DFT results

Compound & Symmetry & System & Theory & Drude plasma energy ħω_p [eV] \\
\hline
LiMg4InSn & P4/mmm & wavelength: 250, thickness: 10 & PBEsol, from the optical spectrum & 3.49 \\
HgHf$_2$B$_2$Te & P3m1, No. 156 & wavelength: 1064, thickness: 10 & r2SCAN, from the optical spectrum & 4.73 \\
V2IrB2 & P4/mbm & wavelength: 633, thickness: 10 & PBEsol, from the optical spectrum & 3.54 \\
AcSbTe3S & P4/nmm & wavelength: 850, thickness: 10 & r2SCAN+rVV10, from the optical spectrum & 7.21 \\
CsRaSn4 & F-43m & - & r2SCAN, from the optical spectrum & 5.55 \\
NaPtIn2 & Fm-3m & wavelength: 633, thickness: 10 & PBE, from the optical spectrum & 6.06 \\
LuS$_3$ & Cmcm, No. 63 & - & r2SCAN+rVV10, from the optical spectrum & 7.02 \\
kotulskite (PdTe) & P63/mmc & wavelength: 633, thickness: 10 & r2SCAN, from the optical spectrum & 5.77 \\